Task: estimate the r2SCAN result for Sc4Hf2Sn3N3 (C2/c).
Answer: plasma energy 3.98 eV, root mean square (RMS) electron velocity on the Fermi surface 5.55 ×10⁵ m/s, product of electrical resistivity ρ and carrier mean free path λ 18.9 ×10⁻¹⁶ Ω m², minimum plasma energy ħω_p 2.50 eV, largest intraband plasma frequency 4.55 eV and resistivity × MFP along the best axis 15.4 ×10⁻¹⁶ Ω m²

Task: estimate the r2SCAN result for Hf2 Zr1 (I4/mmm).
Answer: plasma energy 5.49 eV, root mean square (RMS) electron velocity on the Fermi surface 4.32 ×10⁵ m/s, product of electrical resistivity ρ and carrier mean free path λ 7.57 ×10⁻¹⁶ Ω m², minimum plasma energy ħω_p 4.93 eV, largest intraband plasma frequency 5.74 eV and resistivity × MFP along the best axis 6.88 ×10⁻¹⁶ Ω m²

Task: estimate the r2SCAN result for Bi2 C1 Sc6 (Fm-3m).
Answer: plasma energy 2.58 eV, root mean square (RMS) electron velocity on the Fermi surface 3.02 ×10⁵ m/s, product of electrical resistivity ρ and carrier mean free path λ 24.0 ×10⁻¹⁶ Ω m² and spin polarization of the current -18 %

Task: estimate the r2SCAN result for Ni2PtSe4 (Fd-3m).
Answer: plasma energy 3.92 eV, root mean square (RMS) electron velocity on the Fermi surface 4.82 ×10⁵ m/s and product of electrical resistivity ρ and carrier mean free path λ 16.1 ×10⁻¹⁶ Ω m²